Calculated properties

crystal & symmetry & functional & spin polarization around the Fermi energy [%] & maximum local spin moment [Bohr magnetons] \\
\hline
monoclinic Mn₂Fe₃Ni₅ & P2/m & r²SCAN & -36.41 & 3.426 \\